crystal	symmetry	theory	theoretical smallest valence-to-conduction band gap at the same k-point [eV]
F₆Fr₂LuRb	Fm3̄m	HSE06	7.703